First-principles data

crystal & symmetry & case & functional & remark & result \\
\hline
the gas-phase dissociative ionization e⁻ + SiHCl2 → SiCl2 + H⁺ + 2 e⁻ & - & - & B2GP-PLYP-D3(BJ)//ωB97X-D3(BJ) & not checked against measurements & thermochemical threshold at 0 K 15.57 eV \\
clean W(110) & - & reaction AlMe2(OiPr) → AlC4H10O* + CH3* (AlMe2(OiPr) = isopropoxodimethylaluminium) at a full inhibitor layer of butanethiol (bound by BuSH → C4H9* + S* + ½ H2; 2.7 per nm²), 1.48 nm² cell & rev-vdW-DF2//r²SCAN+rVV10 & not checked against measurements; the inhibitors move aside, over an unknown barrier & reaction energy from the separated reactants to the adsorbed products -1.36 eV \\
gas-phase electron–WO₂I collision process yielding the WOI⁺ fragment ion, a neutral O atom and 2 free electrons & - & - & B2GP-PLYP-D3(BJ)//ωB97X-D3(BJ) & not checked against measurements & thermochemical threshold at 0 K 15.35 eV \\
a-SiO₂ slab with 4.1 surface OH per nm² & - & reaction O-H* + Ru(C6H6)(chd) → O-Ru(C6H6)(chd·H)* (Ru(C6H6)(chd) = (benzene)(1,3-cyclohexadiene)ruthenium) at a full inhibitor layer of acetic acid (bound by AcOH + OH* → C2H3O2* + H2O; 3.4 per nm²), 1.45 nm² cell & r²SCAN+rVV10 & not checked against measurements; a spectator ligand has slipped on or left its metal; one patch of a glass that a learned potential made; the slab has a lower form & transition-state level, with the zero of energy at the separated reactants 1.92 eV; barrier height measured from the adsorbed state 2.66 eV; E_TS(inhibited) − E_TS(uninhibited), each at its best site 2.25 eV; reaction energy from the separated reactants to the adsorbed products 0.58 eV \\
diamond cubic Si & Fd-3m & interstitial Ru & r2SCAN meta-GGA & may be far off, from a poor partition & Bader charge on Ru for defect charge state q = +1 -0.39 e; Bader charge on Ru for defect charge state q = 0 -0.42 e; Bader charge on Ru for defect charge state q = -1 -0.52 e \\
amorphous In-Ga-Zn-O (In:Ga:Zn = 1:1:2) & - & O atom (bonded to 2 In, 1 Ga and 1 Zn; 3.09 Å from the defect) at an O vacancy holding two H (charge 0; as two H on metals; the missing O was bonded to 2 In and 2 Zn; nearest metals Zn at 2.1 Å, Zn at 2.2 Å, In at 2.2 Å, In at 2.5 Å and Zn at 3.5 Å) & HSE06 on r²SCAN geometries & such values missed their lab check; a learned potential made the glass & ¹⁷O QCC (C_Q) 3.70 MHz \\
Ta(NMe2)5 adsorbed on bare CoSi2(111), ending in a Si-Co-Si trilayer & - & coverage 0.91 per nm², intact & rev-vdW-DF2 & at best metastable, as a reacted form is lower in r2SCAN+rVV10 & shortest bond from adsorbate N to surface Si 1.98 angstrom \\
Ir(CO)* dissociation into Ir* and CO* on Si-terminated IrSi(011) (b < a < c setting) & - & - & r²SCAN+rVV10//rev-vdW-DF2 & the same calculation in rev-vdW-DF2 missed its lab check & activation energy (E_a) relative to the adsorbed reactant state 1.62 eV \\
Hf₀.₅Zr₀.₅O₂:Ce (Pca2₁, Ce on 18.8% of cation sites) & - & stress-free, one quasi-random Hf13Zr13Ce6O64 cell, uniform polarization reversal through the tetragonal structure & HSE06 on r²SCAN+rVV10 geometries & not checked against measurements & ferroelectric switching energy barrier 24.6 meV per formula unit \\
gas-phase dissociation GeEt⁻ → Ge + C2H5⁻ & - & - & ωB97M-V//ωB97X-D3(BJ) & not checked against measurements; an atom's spin-orbit lowering may be too small & dissociation energy D_0 3.43 eV \\
Hf₀.₇₅Zr₀.₂₅O₂ in the tetragonal P42/nmc structure with Ga replacing 6.25% of the cations, charge-balanced by vacancies on 1.56% of the O sites & - & stress-free, one quasi-random Hf23Zr7Ga2O63 cell & DFT (PBEsol) & not checked against measurements; the tetragonal cell is distorted, and is tetragonal only on average; the atoms moved further after the cell was relaxed, which leaves some stress & min(a_pc, b_pc, c_pc) 5.051 angstrom; median of the three pseudocubic lattice parameters 5.063 angstrom; pseudocubic long-axis length 5.161 angstrom \\
a shorted capacitor of tetragonal (P4mm) PbTiO3 (001) between TiN(001) electrodes & - & 16 cation planes thick, ending in TiO2 below and PbO above, rock-salt TiN strained to fit the film, abrupt single-domain model, polarized toward the top interface & PBEsol on r²SCAN+rVV10 geometries & the same calculation in HSE06 missed its lab check; the electrode is strained by up to 8.1%; sensitive to the k-mesh; carriers spilled into the film in r2SCAN+rVV10, so barriers and fields reflect a pinned band edge, not the interface & φ_Bn at the interface where P points from the electrode into the film -0.06 eV; Φ_n (P pointing toward the interface) -0.24 eV; hole injection barrier at the electrode from which the polarization points away 1.74 eV; hole barrier height for polarization directed toward the interface 1.92 eV \\